Ge5Ir3Y2 [#99] was studied in DFT-r2SCAN, where its formation energy equals -0.66 eV/atom.

Within DFT-r2SCAN, B3GeNa [#205] is found to have a formation energy of -0.06 eV/atom.